Simulation summary

Hf2Ni9Sn in P4/mmm | r²SCAN | ħω_p (intraband, unscreened): 2.00 eV | minimum unscreened ħω_p over polarizations: 1.21 eV | first (lowest) plasmon energy: 15.75 eV | −Re(ε)/Im(ε) at a wavelength of 633 nm: 0.21 | total solar absorptance of an opaque surface: 39 % | visible light transmission (VLT) through a 10 nm film: 17 %
tetragonal VAgAu2 in P4/mmm, no. 123 | r²SCAN | ħω_p (intraband, unscreened): 4.60 eV | minimum unscreened ħω_p over polarizations: 3.86 eV | −Re(ε)/Im(ε) at a wavelength of 633 nm: 0.40 | total solar absorptance of an opaque surface: 35 % | visible light transmission (VLT) through a 10 nm film: 21 % | spectral extent of optical hyperbolicity: 0.00 eV
tetragonal BaRu2Sn2B in P4/mmm, no. 123 | r²SCAN | ħω_p (intraband, unscreened): 3.23 eV | minimum unscreened ħω_p over polarizations: 3.00 eV | first (lowest) plasmon energy: 5.24 eV | total solar absorptance of an opaque surface: 53 % | visible light transmission (VLT) through a 10 nm film: 34 % | spectral extent of optical hyperbolicity: 0.00 eV
monoclinic Ta5Nb5W2 in C2/m, no. 12 | r²SCAN | ħω_p (intraband, unscreened): 5.53 eV | minimum unscreened ħω_p over polarizations: 5.08 eV | first (lowest) plasmon energy: 22.50 eV | −Re(ε)/Im(ε) at a wavelength of 633 nm: 0.05 | total solar absorptance of an opaque surface: 33 % | visible light transmission (VLT) through a 10 nm film: 25 %